Calculated properties

crystal	theory	density of electronic states g(E) within roughly 0.4 eV on either side of the Fermi level [states/eV per atom]
B1 InAs	LDA	0.540